r2SCAN+SOC gives substitutional Zn on the Al site (site 2 of 2) in Hf4Nb2Al3C3 (space group C2/c) (1/6 substitution) (remark: doubtful: it includes the strain energy of another functional's geometry) an energy of substitution of 0.6 eV.
HSE06 predicts that CsO4Br (001) (space group I4_1/amd) (11.1 Å thin film) has an ionisation energy of 8.6 eV.
r²SCAN gives substitutional Sn on the In site (site 1 of 3) in Ag2In (space group P-6m2) (1/16 substitution) a unit-cell edge length a of 3.083 angstrom, a c of 28.37 angstrom, a mean dopant–neighbour distance over the 12 closest atoms of 3.062 angstrom and a relative change in volume per atom of 0.312 %.
r²SCAN gives a neutral Sc-site vacancy (8-fold site) in Mg5Sc3 (space group Cmmm) (32-atom cell, Mg-rich growth conditions) an E_f of 1.1 eV.